compound & symmetry & functional & lattice parameter a [angstrom] & lattice constant b [angstrom] & lattice parameter c [angstrom] \\
\hline
CsMnOF₃ & Pbam & PBE+U & 7.809 & 13.02 & 4.154 \\